Simulation summary

At the GGA-PBE level, the (010) surface plane of Pd2CoTi3Ge3 in Amm2 (film thickness 22.9 Å) shows a density of states within about 0.2 eV of the Fermi level of 0.774 states/eV per atom.
At the DFT-LDA level, a 2D sheet of SnZrS2Se2 in P2/m (3-layer-thick film) (remark: doubtful) shows a density of states within about 0.2 eV of the Fermi level of 0.197 states/eV per atom.
At the GGA-PBE level, the (010) surface of HfTiSi2 in Pmc21 (10.3 Å film) shows a density of states within about 0.2 eV of the Fermi level of 0.700 states/eV per atom.
At the GGA-PBEsol level, AgFeAs in P4/nmm (remark: doubtful) shows a density of states within about 0.2 eV of the Fermi level of 0.458 states/eV per atom.